compound; symmetry; system; theory; remark; result
4H-SiC; P63mc; (P_C + H_i) complex, C site with quasi-cubic stacking, spin magnetic moments of 0 μB in the +2 charge state and 1 μB in the +1 charge state, with the +1 state in a metastable atomic configuration; HISS; "one charge is never the lowest (negative U); it has rearranged away from the named sites; the pair isn't bound at some charges; from an extrapolated curve; such barriers missed their lab check, and real ones can be far lower"; "classical electron trapping barrier from configuration-coordinate potential energy curves, defect charge +2 before capture 0.01 eV; electron capture barrier from Marcus theory (initial charge state +2) 0.00 eV"
monoclinic Ga2O3; -; Co_Ga center, Ga site with 6 O ligands, mean bond length 2.00 Å, net spin moment 0 μB when the charge is 0 and 1 μB when it is -1, metastable geometry at charge -1; DFT-r2SCAN; "the spin is unsure; a lower electronic state was found; a real capture probably passes through an excited state; such barriers missed their lab check, and real ones can be far lower"; classical electron trapping barrier from configuration-coordinate potential energy curves, defect charge 0 before capture 0.23 eV
quartz (SiO2); P3221; (P_Si + H_i) complex, total spin moment of 1 μB in the -1 charge state and 0 μB in the -2 charge state, with a metastable structure in the -2 charge state; HISS; "one charge is never the lowest (negative U); a lower electronic state was found; the pair isn't bound at some charges; one vibration describes it poorly; such barriers missed their lab check, and real ones can be far lower"; "classical electron trapping barrier from configuration-coordinate potential energy curves, defect charge -1 before capture 0.52 eV; electron capture barrier from Marcus theory (initial charge state -1) 0.38 eV"
AlN; -; P_Al center, total spin moment of 1 μB in the +1 charge state and 0 μB in the 0 charge state, with a metastable structure in the 0 charge state; DFT-r2SCAN; "one charge is never the lowest (negative U); the carrier changes its orbital on the way; one vibration describes it poorly; from an extrapolated curve; such barriers missed their lab check, and real ones can be far lower"; "classical electron trapping barrier from configuration-coordinate potential energy curves, defect charge +1 before capture 0.02 eV; classical barrier for hole capture at charge state 0 (configuration-coordinate diagram) 0.29 eV"
cubic Y2O3; Ia-3; vanadium (V, which isn't a vacancy) on Y's site, on the Y site with 6 O neighbours at a mean 2.28 Å, net spin 2 μB at charge 0 and 3 μB at charge -1; DD-r²SCAN; "the host also self-traps holes; such barriers missed their lab check, and real ones can be far lower"; "classical barrier for hole capture at charge state -1 (configuration-coordinate diagram) 2.05 eV; Marcus barrier for valence-band hole capture by the -1 charge state 1.98 eV"
HfZrO4; Pc; (Mg_Hf + H_i) complex, total magnetic moment 1 μB for q = -2 and 0 μB for q = -3; DFT-r2SCAN; "one charge is never the lowest (negative U); the pair isn't bound at some charges; one vibration describes it poorly; such barriers missed their lab check, and real ones can be far lower"; classical electron trapping barrier from configuration-coordinate potential energy curves, defect charge -2 before capture 0.39 eV
beta-Si3N4; -; (Ge_Si + H_i) complex, total magnetic moment 0 μB for q = +1 and 1 μB for q = 0; DFT-r2SCAN; "it has rearranged away from the named sites; one charge is never the lowest (negative U); one vibration describes it poorly; such barriers missed their lab check, and real ones can be far lower"; classical barrier for hole capture at charge state 0 (configuration-coordinate diagram) 0.01 eV
rhombohedral perovskite LaAlO3; -; Cu_Al center, total magnetic moment 1 μB for q = +1 and 2 μB for q = 0; DFT-HSE06; "from an extrapolated curve; such barriers missed their lab check, and real ones can be far lower"; "classical barrier for hole capture at charge state 0 (configuration-coordinate diagram) 0.11 eV; Marcus barrier for valence-band hole capture by the 0 charge state 0.13 eV"
theta-Al2O3; C2/m; vacancy of Al, on the Al site with 4 O neighbours at a mean 1.77 Å, net spin 2 μB at charge -1 and 1 μB at charge -2, in a metastable form at charge -2; HISS; "from an extrapolated curve; such barriers missed their lab check, and real ones can be far lower"; "classical electron trapping barrier from configuration-coordinate potential energy curves, defect charge -1 before capture 1.55 eV; classical barrier for hole capture at charge state -2 (configuration-coordinate diagram) 0.45 eV"
bixbyite In2O3; -; Co_In center, In site with 6 O ligands, mean bond length 2.18 Å, net spin moment 1 μB when the charge is +1 and 2 μB when it is 0, metastable geometry at charge 0; DD-r²SCAN; "a lower electronic state was found; the host also self-traps holes; such barriers missed their lab check, and real ones can be far lower"; "classical barrier for hole capture at charge state 0 (configuration-coordinate diagram) 0.12 eV; Marcus barrier for valence-band hole capture by the 0 charge state 0.05 eV"
ZnO; -; Re_Zn center, total magnetic moment 2 μB for q = +3 and 3 μB for q = +2; DFT-HSE06; such barriers missed their lab check, and real ones can be far lower; classical barrier for hole capture at charge state +2 (configuration-coordinate diagram) 0.11 eV
diamond (C); -; Au_C center, total magnetic moment 2 μB for q = -1 and 1 μB for q = -2; HISS; "from an extrapolated curve; such barriers missed their lab check, and real ones can be far lower"; classical electron trapping barrier from configuration-coordinate potential energy curves, defect charge -1 before capture 1.06 eV
rutile (TiO2); -; Ru_Ti center, total magnetic moment 2 μB for q = 0 and 1 μB for q = -1; HISS; "depends on the cell's size; such barriers missed their lab check, and real ones can be far lower"; "classical electron trapping barrier from configuration-coordinate potential energy curves, defect charge 0 before capture 0.20 eV; electron capture barrier from Marcus theory (initial charge state 0) 0.18 eV"
baddeleyite-type HfO2; -; (C_O + La_Hf) complex, O site with 4 Hf ligands, mean bond length 2.20 Å, net spin moment 0 μB when the charge is -1 and 1 μB when it is -2, metastable geometry at charge -1; HISS; "a lower electronic state was found; the host also self-traps holes; such barriers missed their lab check, and real ones can be far lower"; "classical barrier for hole capture at charge state -2 (configuration-coordinate diagram) 1.56 eV; Marcus barrier for valence-band hole capture by the -2 charge state 1.44 eV"
MgO; Fm-3m; N on O's site, net spin 2 μB at charge +1 and 1 μB at charge 0; DD-r²SCAN; "from an extrapolated curve; such barriers missed their lab check, and real ones can be far lower"; classical barrier for hole capture at charge state 0 (configuration-coordinate diagram) 0.17 eV
GaN; -; (Si_Ga + Vac_Ga) complex, total magnetic moment 1 μB for q = +1 and 2 μB for q = 0; DFT-HSE06; "the spin is unsure; may be a broken-symmetry spin state; the carrier changes its orbital on the way; from an extrapolated curve; such barriers missed their lab check, and real ones can be far lower"; classical barrier for hole capture at charge state 0 (configuration-coordinate diagram) 0.05 eV
GaAs; -; (As_Ga + H_i) complex, total magnetic moment 1 μB for q = 0 and 0 μB for q = -1; DFT-r2SCAN; "one charge is never the lowest (negative U); such barriers missed their lab check, and real ones can be far lower"; "classical electron trapping barrier from configuration-coordinate potential energy curves, defect charge 0 before capture 0.00 eV; electron capture barrier from Marcus theory (initial charge state 0) 0.00 eV; classical barrier for hole capture at charge state -1 (configuration-coordinate diagram) 2.14 eV; Marcus barrier for valence-band hole capture by the -1 charge state 1.59 eV"
rutile GeO2; -; Co_Ge center, total spin moment of 0 μB in the -1 charge state and 1 μB in the -2 charge state, with a metastable structure in the -2 charge state; DFT-r2SCAN; "a lower electronic state was found; a real capture probably passes through an excited state; one charge would lose its carrier to a band; such barriers missed their lab check, and real ones can be far lower"; "classical electron trapping barrier from configuration-coordinate potential energy curves, defect charge -1 before capture 0.80 eV; classical barrier for hole capture at charge state -2 (configuration-coordinate diagram) 1.45 eV"
cuprite (Cu2O); -; H_i center, total spin moment of 1 μB in the 0 charge state and 0 μB in the -1 charge state, with a metastable structure in the 0 charge state; DFT-HSE06; "one vibration describes it poorly; from an extrapolated curve; such barriers missed their lab check, and real ones can be far lower"; classical barrier for hole capture at charge state -1 (configuration-coordinate diagram) 1.35 eV
rutile SnO2; P42/mnm; Rh on Sn's site, net spin 1 μB at charge 0 and 0 μB at charge -1; DFT-r2SCAN; such barriers missed their lab check, and real ones can be far lower; "classical electron trapping barrier from configuration-coordinate potential energy curves, defect charge 0 before capture 0.10 eV; electron capture barrier from Marcus theory (initial charge state 0) 0.10 eV; classical barrier for hole capture at charge state -1 (configuration-coordinate diagram) 0.46 eV; Marcus barrier for valence-band hole capture by the -1 charge state 0.43 eV"
monoclinic ZrO2; -; Pt_Zr center, total magnetic moment 1 μB for q = +1 and 0 μB for q = 0; DFT-HSE06; "the host also self-traps holes; such barriers missed their lab check, and real ones can be far lower"; "classical barrier for hole capture at charge state 0 (configuration-coordinate diagram) 0.00 eV; Marcus barrier for valence-band hole capture by the 0 charge state 0.00 eV"
c-BN; -; H_i center, total magnetic moment 0 μB for q = +1 and 1 μB for q = 0; DD-r²SCAN; "from an extrapolated curve; such barriers missed their lab check, and real ones can be far lower"; classical electron trapping barrier from configuration-coordinate potential energy curves, defect charge +1 before capture 0.91 eV
zircon-type HfSiO4; -; Co_Hf center, total magnetic moment 3 μB for q = -2 and 2 μB for q = -3; DFT-HSE06; such barriers missed their lab check, and real ones can be far lower; classical electron trapping barrier from configuration-coordinate potential energy curves, defect charge -2 before capture 0.22 eV